ωB97M-V//r²SCAN+rVV10 gives the reaction Ru(acac)2(CO)2 → Ru(acac)2(CO)* + CO (Ru(acac)2(CO)2 = bis(acetylacetonato)dicarbonylruthenium) on AlN(0001) with 3/4 ML NH2 and 1/4 ML NH3 on the top-layer Al atoms (1.00 nm² of surface per supercell) (remark: r2SCAN+rVV10 missed its lab check on barriers; the polar slab has an unscreened field) an ETS relative to the separated reactants of 0.83 eV.
RPBE//rev-vdW-DF2 gives WOCl4* + SiCl3* -> WOCl3* + SiCl4* on Si-terminated tetragonal WSi2 (112) (remark: this method puts whole depositions too far uphill; the surface itself rearranges) an energy change of the surface reaction, each species adsorbed on its own of 0.38 eV.